With r2SCAN, we obtain for the (0001) surface of LaCrGe3 (P63/mmc) (ending in LaGe3 over Cr) a work function of 3.93 eV. Calculations on the (001) surface plane of tetragonal Ca2InGaN2 (calcium indium gallium nitride) (P4mm) (outermost layer Ca, subsurface N and Ga) with r2SCAN yield a work function of 1.90 eV.